First-principles data

When a tetragonal Ir2 Pt1(100) slab (space group I4/mmm, tetragonal) (6.8 Å slab) is calculated with GGA-PBEsol, the density of states within about 0.2 eV of the Fermi energy is 1.534 states/eV per atom.

When triclinic Ba2 Cd2 O16 S3 Se1 (space group P1, triclinic) is calculated with MACE-MPA-0 (machine-learned potential), the polycrystalline transverse sound velocity is 2.236 km s⁻¹ and the θD from elastic constants is 303.9 K.

We ran GGA-PBEsol on an O_{i} (q = 0) center in orthorhombic As2 Ga3 In3 P4 (space group Pmm2, orthorhombic) (pure-element reservoirs, 24-atom supercell) and found that its formation enthalpy is -1.65 eV.

We ran r²SCAN on a V_{Pt} (q = 0) center (4-fold site) in tetragonal Ga4 Pd1 Pt3 Y2 (space group P-4m2, tetragonal) (30-atom host supercell) and found that its density of states within about 0.4 eV of the Fermi energy is 0.527 states/eV per atom.

We ran r2SCAN+rVV10 on a monoclinic Co1 In1 Ni1 Sb1(001) slab (space group P2_1, monoclinic) (15.3 Å slab) and found that its density of states within about 0.2 eV of the Fermi energy is 0.581 states/eV per atom.

When delta′-NbN (space group P63/mmc) is calculated with DFT-LDA, the density of states within about 0.4 eV of the Fermi energy is 0.220 states/eV per atom.

We ran r2SCAN+D3(BJ) on a nanosheet of monoclinic Mo4 S10 Ta1 (space group Cm, monoclinic) (2-layer slab) and found that its density of states within about 0.2 eV of the Fermi energy is 0.227 states/eV per atom.

We ran AM05 on a neutral Al vacancy (site 5 of 5) in Al5As2Sb3 (space group R3m) (40-atom cell) and found that its maximum atom-resolved spin moment is 0.231 Bohr magnetons.

When a Cd_{Zn} (q = 0) center in rhombohedral Cd1 S3 Te1 Zn3 (space group R3m, rhombohedral) (pure-element reservoirs, 32-atom supercell) is calculated with SevenNet-l3i5 (machine-learned potential), the formation enthalpy is 0.24 eV.

When a Ni_{Pt} center in tetragonal Ag1 Pt1 Rh1 (space group P4/nmm, tetragonal) (x_Ni = 25%) is calculated with r²SCAN, the density of states within about 0.4 eV of the Fermi energy is 0.963 states/eV per atom.

We ran PET-OMAD-S (machine-learned potential) on rhombohedral Au1 N1 Sr2 (space group R-3m, rhombohedral) and found that its lowest zone-center optical phonon frequency (negative if imaginary) is 62.67 cm^-1.

When orthorhombic O3 W1 (space group Pbcn, orthorhombic) is calculated with HLE16, the computed maximum gap around the Fermi energy is 1.568 eV and the computed highest occupied to lowest unoccupied eigenvalue gap is 1.568 eV. When O3 W1 (P21/c) is measured, the band gap is 2.62 eV.